CoAg in P-6m2 by DFT (PBE) (remark: without LO-TO splitting) → highest phonon wavenumber at q = 0 (without LO–TO splitting) 207 cm⁻¹
Ti2CuAl in Pmmm by DFT (PBEsol) (remark: without LO-TO splitting) → highest phonon wavenumber at q = 0 (without LO–TO splitting) 344 cm⁻¹
TaNbN2 in P-6m2 by DFT (PBEsol) (remark: without LO-TO splitting) → highest phonon wavenumber at q = 0 (without LO–TO splitting) 618 cm⁻¹
Al4SiO8 in C2/m by SevenNet-0 (machine-learned potential) (remark: without LO-TO splitting) → highest phonon wavenumber at q = 0 (without LO–TO splitting) 890 cm⁻¹